First-principles data

WRuO5 [P2_1, #4]; r2SCAN+rVV10; maximum magnetic moment on an individual atom 0.94 Bohr magnetons; saturation magnetization 0.00 T; Fermi-level spin polarization magnitude 0.00 %; energy gain of the FM state over the most stable alternative spin configuration -41 meV per magnetic atom
Fe2Zn3SiS8 [P2_1, #4]; r²SCAN; maximum magnetic moment on an individual atom 3.41 Bohr magnetons; saturation magnetization 0.00 T; energy gain of the FM state over the most stable alternative spin configuration -491 meV per magnetic atom
Al3NiMn2 [P-3m1, #164]; r²SCAN; maximum magnetic moment on an individual atom 3.15 Bohr magnetons; saturation magnetization 0.96 T; Fermi-level spin polarization magnitude 28 %; energy gain of the FM state over the most stable alternative spin configuration 31 meV per magnetic atom
RuZnAg2O4 [P-1, #2]; r²SCAN (remark: the magnetic order is undecided); maximum magnetic moment on an individual atom 0.73 Bohr magnetons
Ni4ZnO8 [R-3m, #166]; HSE; maximum magnetic moment on an individual atom 1.70 Bohr magnetons; saturation magnetization 0.00 T; energy gain of the FM state over the most stable alternative spin configuration -8 meV per magnetic atom
MnNbSi [Pnma, #62]; r²SCAN; maximum magnetic moment on an individual atom 2.39 Bohr magnetons; saturation magnetization 0.58 T; Fermi-level spin polarization magnitude 27 %; energy gain of the FM state over the most stable alternative spin configuration 41.1 meV per magnetic atom
Ca3Co3Fe2O12 [Pm]; r2SCAN+U; maximum magnetic moment on an individual atom 3.32 Bohr magnetons; saturation magnetization 0.74 T; Fermi-level spin polarization magnitude 91 %; energy gain of the FM state over the most stable alternative spin configuration 7 meV per magnetic atom
molybdenum pentoxide [C2/c, #15]; HSE; maximum magnetic moment on an individual atom 1.40 Bohr magnetons; saturation magnetization 0.00 T; energy gain of the FM state over the most stable alternative spin configuration -23 meV per magnetic atom
SnVAs2 [P6_3/mmc, #194]; r2SCAN+rVV10 (remark: the magnetic order is undecided); maximum magnetic moment on an individual atom 0.87 Bohr magnetons; saturation magnetization 0.00 T; Fermi-level spin polarization magnitude 0.00 %; energy gain of the FM state over the most stable alternative spin configuration -3 meV per magnetic atom
Fe5CuN4 [C2/m, #12]; r²SCAN; maximum magnetic moment on an individual atom 3.05 Bohr magnetons; saturation magnetization 0.00 T; Fermi-level spin polarization magnitude 0.00 %; energy gain of the FM state over the most stable alternative spin configuration -60 meV per magnetic atom
VCaC [C2/m, #12]; r²SCAN; maximum magnetic moment on an individual atom 1.21 Bohr magnetons; saturation magnetization 0.00 T; Fermi-level spin polarization magnitude 0.00 %
Zn2Ru6CrV3 [P-3m1, #164]; r²SCAN; maximum magnetic moment on an individual atom 2.10 Bohr magnetons; saturation magnetization 0.00 T; Fermi-level spin polarization magnitude 0.00 %; energy gain of the FM state over the most stable alternative spin configuration -44 meV per magnetic atom
Y2Ge [Pnma, #62]; r²SCAN; maximum magnetic moment on an individual atom 0.41 Bohr magnetons; saturation magnetization 0.28 T; Fermi-level spin polarization magnitude 8 %; energy gain of the FM state over the most stable alternative spin configuration 20 meV per magnetic atom
CuMoO4 [Cmcm]; r2SCAN+U; maximum magnetic moment on an individual atom 0.70 Bohr magnetons; saturation magnetization 0.00 T; energy gain of the FM state over the most stable alternative spin configuration -4 meV per magnetic atom
Mo3AlN5 [P-1, #2]; r²SCAN; maximum magnetic moment on an individual atom 0.85 Bohr magnetons; saturation magnetization 0.01 T; Fermi-level spin polarization magnitude 59 %; energy gain of the FM state over the most stable alternative spin configuration -8 meV per magnetic atom
Sr3Nb2As4 [C2/m]; r²SCAN; maximum magnetic moment on an individual atom 0.14 Bohr magnetons
WMoN4 [C2]; r²SCAN; maximum magnetic moment on an individual atom 0.87 Bohr magnetons; saturation magnetization 0.00 T; Fermi-level spin polarization magnitude 2 %
Sr3La3Al3Ti2ReO18 [P1]; HSE; maximum magnetic moment on an individual atom 1.29 Bohr magnetons; saturation magnetization 0.00 T; energy gain of the FM state over the most stable alternative spin configuration -63 meV per magnetic atom
Al2IrO6 [P42/mnm]; r²SCAN; maximum magnetic moment on an individual atom 0.34 Bohr magnetons; saturation magnetization 0.00 T; energy gain of the FM state over the most stable alternative spin configuration -13 meV per magnetic atom
SrCa7V6O14 [R-3]; r2SCAN+U; maximum magnetic moment on an individual atom 2.24 Bohr magnetons; saturation magnetization 0.00 T; energy gain of the FM state over the most stable alternative spin configuration -102 meV per magnetic atom
Sr2Cu3FeO5 [Cmcm]; r2SCAN+U; maximum magnetic moment on an individual atom 3.80 Bohr magnetons; saturation magnetization 0.00 T; energy gain of the FM state over the most stable alternative spin configuration -203 meV per magnetic atom
Ba6Si [P-1]; r²SCAN; maximum magnetic moment on an individual atom 0.10 Bohr magnetons; saturation magnetization 0.01 T; Fermi-level spin polarization magnitude 6 %
Al2NbTi2 [P2_1/m, #11]; r²SCAN; maximum magnetic moment on an individual atom 0.60 Bohr magnetons; saturation magnetization 0.00 T; Fermi-level spin polarization magnitude 0.00 %
Ni3Cd4Mg14O21 [C2/m, #12]; r2SCAN+U (remark: the magnetic order is undecided); maximum magnetic moment on an individual atom 1.68 Bohr magnetons; saturation magnetization 0.17 T; energy gain of the FM state over the most stable alternative spin configuration 0.0 meV per magnetic atom